First-principles data

crystal; case; method; remark; result
α-cristobalite SiO2(101) at a hydroxyl coverage of 4.9 nm⁻² (one OH per silanol Si); "reaction Ta-O-H* + InMe3 → Ta-O-InMe2* + CH4 (next cycle's ligand exchange; following O-H* + TaCl5 → O-TaCl4* + HCl and then O-TaCl4* + H2O → O-TaCl3(OH)* + HCl and then O-TaCl3(OH)* + H2O → O-TaCl2(OH)2* + HCl and then O-TaCl2(OH)2* + H2O → O-TaCl(OH)3* + HCl and then O-TaCl(OH)3* + H2O → O-Ta(OH)4* + HCl; the grafted Ta is bonded to one O and one OH of the surface), 1.63 nm² cell"; HSE06-D3(BJ)//r2SCAN+rVV10 with a ωB97M-V cluster correction; r2SCAN+rVV10 missed its lab check on barriers; "activation energy E_a measured from the adsorbed state 0.42 eV; barrier height measured from the separated reactants -0.63 eV; transition-state energy relative to the adsorbed products 1.59 eV"
hydrogen-passivated germanium (110) surface outside the reaction site; reaction F* + H* → HF(g) (recombinative desorption) at two top atoms that face each other across a trough (Ge-F and Ge-H), 1.36 nm² cell; rev-vdW-DF2//r2SCAN+rVV10; "r2SCAN+rVV10 missed its lab check on barriers; no saddle was found"; energy barrier 1.85 eV